DFT results

HSE06 hybrid DFT run on Ge2Te3 (space group C2) finished: calculated band gap = 1.52 eV